DFT results

Compound, Symmetry, Case, Method, Remark, Result
"Br-covered Ir(111) at a coverage of 1.3 Br atoms/nm², starting from the clean surface", -, 0.76 nm^2 surface supercell, r2SCAN+rVV10, from a provisional projection, "average back-bond ICOHP to Ir before surface modification (bonds that stay intact, surface Ir that receives 1 added Br) -1.53 eV; mean ICOHP of the intact Ir–Ir back bonds after modification, for surface Ir bonded to 1 added Br -1.44 eV"
activated complex in the gas-phase abstraction reaction of RuF5 with atomic hydrogen that yields RuF4 and HF, -, quintet path, ωB97X-D3(BJ), -, absolute value of the imaginary frequency 349 cm-1; r(Ru–H) for the extra bond linking the two reactants 1.86 Å; order of the additional ruthenium-hydrogen bond between the two reacting species from Mayer analysis 0.45; Hirshfeld partial charge summed over the first reactant's atoms -0.15 e; net spin population on the first reactant fragment 3.52
Si(111) with top-site H termination (one H per top Si atom) and 0.9 F per nm² substituted for H, -, "reaction H(surface) + HF(g) → F(surface) + H2(g), 1.15 nm^2 surface supercell", HSE06//r2SCAN+rVV10, r2SCAN+rVV10 missed its lab check on metals, ΔEr averaged over coverage from 0 to this value -0.83 eV
vacancy-compensated Pbcn-HfO2 containing 6.25 at.% Al and 3.12 at.% Si on a cation basis with 1.56% of its O sites empty, -, "zero pressure, one Hf29Al2SiO63 SQS", r2SCAN+rVV10, -, "mean Al charge state from Bader partitioning, positive for electron loss 2.60 e; mean Hf charge state from Bader partitioning, positive for electron loss 2.73 e; mean Si charge state from Bader partitioning, positive for electron loss 3.32 e; mean O charge state from Bader partitioning, positive for electron loss -1.39 e"
gas-phase reaction GaMe3(SMe2) → GaMe3 + Me2S, -, -, PBE0-D3(BJ), this method missed its lab check, bond dissociation enthalpy (BDE) at 298 K 57.3 kJ mol⁻¹; ΔS_rxn at 298 K and 1 bar 152 J/(mol K)
Zr(CH2)(CH3) adsorbed on Si-terminated ZrSi2(021) (axes c < a < b), -, -, rev-vdW-DF2, -, largest C-H bond length inside the adsorbate 1.16 Å; intra-adsorbate Zr–H bond length 2.24 Å
InGaZnO4 (IGZO), P2/m, "lithium–tin defect pair (Li_Zn–Sn_Ga), cations ordered, energetically most favourable configuration at each charge", hybrid DFT (HSE06), the supercell may bias an open shell's anisotropy; not checked against measurements, "CTL (+1/0) referenced to the valence band edge, cell volume changed hydrostatically by -1.5% 0.185 eV; CTL (+1/0) referenced to the valence band edge, cell volume changed hydrostatically by +1.5% 0.290 eV; (+1/0) charge transition level above the VBM at -2% biaxial strain in the (001) plane 0.283 eV; (+1/0) charge transition level above the VBM at +2% biaxial strain in the (001) plane 0.181 eV; (+1/0) charge transition level above the VBM at -1% strain under uniaxial stress along [100] 0.244 eV; (+1/0) charge transition level above the VBM at +1% strain under uniaxial stress along [100] 0.232 eV"
β-Si3N4(0001) with 6.0 OH and 6.0 NH per nm², -, "tricarbonyl(2,3-dimethylbutadiene)ruthenium adsorbed, 1.50 nm² cell", transition-state theory on ωB97M-V//r2SCAN+rVV10, not checked against measurements; the slab has a lower form, Arrhenius activation energy for molecular desorption (250 °C) 0.60 eV; log10 of the rate constant for non-dissociative desorption in s⁻¹ at 150 °C 11.1; log10 of the rate constant for non-dissociative desorption in s⁻¹ at 250 °C 12.5
wurtzite ZnO with Mg on 16.7% of the cation sites, -, "(0001) film at -2% biaxial strain, one quasi-random Zn40Mg8O48 cell, uniform polarization reversal through the layered hexagonal structure", DFT (PBEsol), not checked against measurements, "polarization reversal barrier 318.1 meV per formula unit; energy offset of the reversed-polarization state from the starting state, without dopant migration -0.1 meV per formula unit"
gas-phase reaction WO2 → WO + O, -, -, PBE0-D3(BJ), not checked against measurements; spin-orbit coupling is treated only roughly; a ground state's spin is unsure, bond dissociation enthalpy (BDE) at 298 K 651.3 kJ mol⁻¹; ΔS_rxn at 298 K and 1 bar 123 J/(mol K)
otherwise H-covered 4H-SiC(0001) with bilayer steps, -, "reaction NH3(g) → NH2* + H* (dissociative adsorption) at two neighbouring atoms of a step's edge (bare C and bare C), 2.62 nm² cell", ωB97M-V//r2SCAN+rVV10, r2SCAN+rVV10 missed its lab check on barriers; a spin crossing wasn't calculated, Ea from the adsorbed state 0.32 eV; transition-state energy relative to the separated reactants -1.20 eV; reverse activation energy 1.95 eV
surface step TiCl2* + H* → TiCl* + HCl* on the N/Ti-terminated (100) face of TiN, -, -, harmonic transition-state theory on RPBE//rev-vdW-DF2, "the saddle is only one stage's, and another may be higher; freeing the products takes more than this barrier; DFT didn't follow the whole path; a reactant or product has no intact minimum", "log10 of the forward rate constant in s⁻¹ at 200 °C, per site at unit coverages -12.2; log10 of the forward rate constant in s⁻¹ at 300 °C, per site at unit coverages -7.5; log10 of the forward rate constant in s⁻¹ at 400 °C, per site at unit coverages -4.2"
Si dangling bond back-bonded to three Si atoms near the HfO2/Si(001) interface, -, "0.7 Å into the Si from interface 2, the lower (001) face of Si against HfO2, total charge 0, reaction: Si• + HCl → Si-Cl + H", hybrid DFT (HSE06), "one path at one site in one model; the bonds that change differ from those named; the released atom ends up bonded, not free; an end point may not be fully relaxed; the products have a lower arrangement; not checked against measurements", formation energy of the final state from the neutral dangling bond and gas-phase HCl -0.50 eV
P21/c monoclinic phase of Hf0.5Zr0.5O2 with Sc dopants at 6.25% of cation sites and charge-neutralizing O vacancies at 1.56% of sites, -, "in-plane cell vectors of the polar phase's (001) plane scaled by -2% biaxial strain, own orientation of lowest energy, one special quasi-random Hf15Zr15Sc2O63 cell", DFT (PBEsol), not checked against measurements, "energy difference from the polar Pca2_1 film, E − E_film(Pca2_1) -42.9 meV per formula unit"
TiO2 (rutile), -, "(001)-oriented film at 25% of the full misfit strain on WO2, I-4 symmetry, axes of the ideal rutile cell, a ≤ b", r2SCAN+rVV10, this method missed its lab check; its symmetry isn't settled; r2SCAN+rVV10 missed a lab check of how strain shifts anatase's soft mode; undoped rutile TiO2 comes out much too soft, soft-mode frequency ωs in the a direction 104 cm-1; soft-mode wavenumber along b 104 cm-1; soft-mode frequency ωs in the c direction 119 cm-1; fractional soft-mode contribution to ε_ion along a 0.33; fractional soft-mode contribution to ε_ion along b 0.33; fractional soft-mode contribution to ε_ion along c 0.98
amorphous SiO2 between (111)-oriented platinum electrodes, -, -, DFT (r2SCAN), one small model of the interface, Bader electrons gained by the electrode per unit interface area 0.09 per nm²
non-crystalline Al2O3 with 7.2 surface OH groups per square nanometer, -, "reaction C5H9O2* + H2 → tBuCOOH + H* at a full inhibitor layer of pivalic acid (bound by tBuCOOH + OH* → C5H9O2* + H2O; 3.6 per nm²), 1.11 nm² supercell, gas pressure 10 Pa", transition-state theory on HSE06-D3(BJ)//r2SCAN+rVV10, r2SCAN+rVV10 missed its lab check on layers' densities and losses; one patch of a glass that a learned potential made; the slab has a lower form, "activation energy from the local Arrhenius slope for gaseous product desorption at 250 °C 1.13 eV; lg(k_des/s⁻¹) for gaseous product desorption, T = 250 °C 8.4"
non-crystalline In2O3, -, "O atom (of a hydroxyl; neighbours In at 2.14 Å (which has 5 O), In at 2.25 Å (6 O); H at 0.989 Å; 0.99 Å from the defect) at interstitial H (charge +1; as a hydroxyl; nearest metals In at 2.7 Å, In at 2.7 Å, In at 2.8 Å, In at 3.1 Å and In at 3.3 Å)", LAK on r2SCAN geometries, such values missed their lab check; a learned potential made the glass; includes a lasting rearrangement of the glass, ¹⁷O quadrupole coupling constant (C_Q) -5.19 MHz; EFG asymmetry parameter η 0.65
gas-phase dissociation InCl(OEt) → InCl + OEt, -, -, PBE0-D3(BJ)//ωB97X-D3(BJ), not checked against measurements; a structure keeps a stray imaginary mode, bond dissociation energy (BDE) at 0 K 0.96 eV
gas-phase dissociative electron attachment e⁻ + Mo(iPr)F5 → Mo(iPr)F4⁻ + F, -, -, r2SCAN-D4//ωB97X-D3(BJ), not checked against measurements, thermodynamic threshold energy at 0 K 1.38 eV
bare Mo(110), -, "Mo(CO)6 adsorbed on a full inhibitor layer of pyrrole (bound by pyrrole → C4H4N* + ½ H2; 4.6 per nm²), less one molecule per cell,, 1.54 nm² cell", optB88-vdW//r2SCAN+rVV10, not checked against measurements, non-dissociative adsorption energy (negative if bound) -0.57 eV
non-crystalline SiO2 with 4.1 surface OH groups per square nanometer, -, "reaction O-H* + MoO2Cl2 → O-MoO2Cl* + HCl at a full inhibitor layer of 1,3-dimethylimidazol-2-ylidene (bound by IMe + H* → C5H9N2*; 0.7 per nm²), simulation cell cross-section 1.45 nm²", r2SCAN+rVV10, not checked against measurements; one patch of a glass that a learned potential made; the slab has a lower form, transition-state energy relative to the separated reactants -0.23 eV; activation barrier relative to the adsorbed state 1.26 eV; energy of the adsorbed products relative to the separated reactants -0.33 eV
neutral Cs atom interacting with a neutral Ir atom in vacuum, -, "lowest electronic state found, relative to the separated-atom limit", scalar-relativistic MP2, "not checked against measurements; lacks spin-orbit coupling, which matters here", E_int at R = 1.2 Å 134.7 eV; E_int at R = 1.3 Å 84.70 eV; E_int at R = 1.4 Å 52.84 eV; E_int at R = 1.5 Å 32.32 eV; E_int at R = 1.6 Å 19.04 eV; E_int at R = 1.8 Å 5.047 eV
gas-phase dissociative ionization e⁻ + TaF4(NHMe) → TaF3(NHMe) + F⁺ + 2 e⁻, -, -, B2GP-PLYP-D3(BJ)//ωB97X-D3(BJ), not checked against measurements, thermodynamic threshold energy at 0 K 23.68 eV
zinc-blende Ge0.5Si0.5, -, "germanium-site magnesium, ordered supercell, q = 0, 2 unpaired spins", DFT (r2SCAN), "rough, as its electronic state depends on the k-points; sensitive to a small gap between the defect's levels", spring constant for stretching between magnesium and the closest silicon atom 6.7 eV/Å²; Mg–Si stretching force constant for the 2nd to 4th nearest Si atoms 3.8 eV/Å²
short-circuited SrIrO3/BaTiO3/SrIrO3 (001) capacitor with a tetragonal P4mm film and SrO-terminated electrodes, -, "17 cation layers, TiO2-terminated, cubic perovskite SrIrO3 strained to match the film, abrupt interfaces, single domain", PBEsol on r2SCAN+rVV10 geometries, not checked against measurements; a band edge may be pinned at the Fermi level, electric field across the film thickness (negative when opposing the polarisation) -1.8 MV/cm
isolated Cl adatom on an unsupported 1T-ZrS2 monolayer, -, -, hybrid DFT (HSE06), "such sites, shapes and spins missed their lab check", "Δz of Cl above the outermost atomic plane (q = 0) 1.67 Å; q_Bader(Cl), charge state 0 -0.38 e; net spin magnetic moment (q = -1) 0.0 Bohr magnetons; shortest Cl–Zr bond length, charge state -1 2.43 Å; Δz of Cl above the outermost atomic plane (q = -1) 1.82 Å; q_Bader(Cl), charge state -1 -0.61 e"
"H⁻ formation from gaseous CHFBr by electron-induced ion-pair dissociation, leaving CFBr⁺", -, -, B2GP-PLYP-D3(BJ)//ωB97X-D3(BJ), not checked against measurements, thermodynamic threshold energy at 0 K 12.49 eV
"ZrO2(-111) (monoclinic, hydroxylated, bridging OH at 4.5 nm⁻²)", -, "surface Zr atom (bonded to 6 O, and to N of the adsorbate; 1.5 Å below the adsorbate-free surface's top heavy atom; one of 2 alike) beside the adsorbed product of the step O-H* + Zr(NMe2)4 → O-Zr(NMe2)3* + HNMe2, areal coverage of 0.75 per square nanometer", r2SCAN ΔSCF on r2SCAN+rVV10 geometries, "its lab check passed, but had no case like this; its calibration, in a metal, may not carry over; the product may have lower forms; less sure for a transition metal in a compound", Zr 3d5/2 XPS peak position on a binding-energy scale zeroed at the adsorbate-free surface's vacuum level and calibrated with one measured line 186.02 eV
rutile TiO2, P42/mnm, "interstitial Ni, with the pure elements as reservoirs", rev-vdW-DF2 with HSE06 band edges, a lower state may be missing; not checked against measurements, formation energy for EF in the middle of the band gap 0.12 eV; ground-state defect charge for EF − EV = Eg/2 3 e
the reaction SiH3SiHSiH3* → SiH3SiH* + SiH3* on Si-terminated IrSi(011) (axes b < a < c), -, -, harmonic transition-state theory on optB88-vdW//rev-vdW-DF2, the same calculation in rev-vdW-DF2 missed its lab check on barriers, "log10 of the reverse rate coefficient in s⁻¹ per surface site at 300 °C, for unit coverages of the reacting species 0.5"
aqueous-phase Si–O bond scission by HF + H3O⁺ in the SiO2 model cluster Si(OSiH3)2(OCH3)-OSiH3, -, "3 extra explicit H2O, [preassociated etchant] = 1 M, associative mechanism", ωB97M-V/C-PCM//B3LYP-D4, this method missed its lab check, maximum Gibbs energy rise from the reactants or any minimum to a later transition state at 25 °C 61.5 kJ mol⁻¹; log10 of the per-bond transition state theory rate in s⁻¹ at 25 °C with 1 M preformed etchant complex 2.0